First-principles data

r2SCAN+D3(BJ) run on HfTaV2S8 in P2/m, no. 10 finished: average interlayer distance d = 5.756 angstrom
r2SCAN+SOC run on Ta3WMo2 in Cmmm, no. 65, (100) slab, 11.5 Å thick film finished: vacuum work function = 4.80 eV
DFT (LDA) run on InSnBi in F-43m, no. 216, (110) slab, 7.8 Å thick film (remark: doubtful: it includes the strain energy of another functional's geometry) finished: γ_surf = 0.39 J/m^2
DFT (r2SCAN) run on Fe4ZnGa in C2/m, (100) surface, 7.0 Å film (remark: doubtful: the cells may differ in a second way, such as a distortion that only some of them made, so their differences needn't come from the stated change) finished: γ_surf = 1.41 J/m^2
rVV10 run on Pt2B in Fddd, (010) surface, 10.7 Å film finished: mean density of states in a window of roughly ±0.2 eV centred on EF = 0.389 states/eV per atom
DFT-PBEsol run on YGa2AlN4 in Pmm2, no. 25, neutral aluminum-on-yttrium antisite (AlY), 32-atom supercell finished: computed widest gap in the density of states around EF = 1.679 eV, computed HOMO-LUMO gap = 1.679 eV
DFT (r2SCAN) run on VMoAs4 in Cm, no. 8, (010) slab, 9.8 Å thick film finished: mean nearest-neighbour (NN) spacing = 2.504 angstrom, geometric slab thickness excluding atomic radii = 8.614 angstrom, min. internuclear distance = 2.398 angstrom
hybrid DFT (HSE06) run on CaLa4Au5 in P4/mmm, no. 123 finished: mean density of states in a window of roughly ±0.2 eV centred on EF = 0.593 states/eV per atom
HISS run on ordered W0.4Mo0.6Se2, phosphorus substitutional on selenium (PSe) (site 2 of 5) in a sheet, substituted fraction x = 1/20 (remark: doubtful: the result may have an error that comes from the set-up or the analysis) finished: largest on-site spin moment = 0.316 μB
DFT (r2SCAN) run on Al2Ga3Sb3Se3 in Pmm2 finished: mean separation ⟨d⟩ between gallium and its 4 closest neighbors = 2.559 angstrom
hybrid DFT (HSE06) run on SrTa4O11 in P6322, Zr substituting for Ta (site 2 of 2), 1 in 8 finished: computed widest gap in the density of states around EF = 2.898 eV, computed HOMO-LUMO gap = 1.974 eV, total spin moment per cell = 1 μB, largest on-site spin moment = 0.444 μB
DFT (r2SCAN) run on Hg2AsCl2 in C2/m, no. 12, neutral vacant chlorine site (VCl) (site 2 of 3), 40-atom supercell finished: maximum displacement of a host atom from its unrelaxed position = 2.442 angstrom
DFT-PBEsol run on CaFeO2Cl in C2/m, no. 12, (100) slab, 9.4 Å thick film (remark: not the ground state) finished: mean density of states in a window of roughly ±0.2 eV centred on EF = 0.471 states/eV per atom, spin polarisation in the vicinity of the Fermi level = -40.88 %, largest on-site spin moment = 3.630 μB
SevenNet-0 (machine-learned potential) run on La5Au in P4/mmm, no. 123 finished: elastic stiffness coefficient c44 = 4.22 GPa, polycrystalline Poisson's ratio ν (Hill average) = 0.430, longitudinal acoustic velocity (polycrystalline average) = 2.342 km s⁻¹, polycrystalline shear wave velocity = 0.820 km s⁻¹, ΘD (elastic) = 85.45 K
N12 run on BaSrPtSi in R3m, no. 160, (11-20) slab, 10.7 Å thick film finished: mean density of states in a window of roughly ±0.2 eV centred on EF = 0.841 states/eV per atom
DFT (LDA) run on NiAs-type niobium(II) sulfide finished: mean density of states in a window of roughly ±0.2 eV centred on EF = 0.681 states/eV per atom, average Fermi velocity = 5.271 10⁵ m/s
rev-vdW-DF2 run on ZrMo3S8 in P-6m2, no. 187 finished: mean density of states in a window of roughly ±0.4 eV centred on EF = 0.146 states/eV per atom
BEEF-vdW run on PbCdOCl2 in P21/c, no. 14, (010) slab, 18.1 Å thick film (remark: doubtful: it includes the strain energy of another functional's geometry) finished: γ_surf = 0.20 J/m^2
DFT (r2SCAN) run on Si3CGe2 in Cm, no. 8, neutral vacant silicon site (VSi) (site 3 of 3), 36-atom supercell finished: mean density of states in a window of roughly ±0.4 eV centred on EF = 0.160 states/eV per atom
HSEsol run on Nb3WMo2 in Cmmm, no. 65, (100) slab, 9.0 Å thick film finished: computed band-gap energy = 0.00 eV
r2SCAN+SOC run on Ba3Au8Sn3 in C2/m, no. 12, copper substitutional on gold (CuAu) (8-fold site), x_Cu = 12.5% finished: mean density of states in a window of roughly ±0.4 eV centred on EF = 0.404 states/eV per atom
LAK run on Li2CaI4 in C2/m, no. 12, (110) slab, 4.3 Å thick film finished: electron affinity χ = 2.63 eV
DFT-PBEsol run on CuSb in P21/m, no. 11 finished: cell volume per atom = 18.3 Å³/atom
DFT (r2SCAN) run on YNi2Cu in R-3m, no. 166, (11-20) slab, 6.1 Å thick film finished: mean density of states in a window of roughly ±0.2 eV centred on EF = 0.734 states/eV per atom